Simulation summary

When the (001) surface plane of rock salt lithium chloride (space group Fm-3m) (film thickness 15.4 Å) is calculated with PBEsol, the ionization energy is 7.05 eV.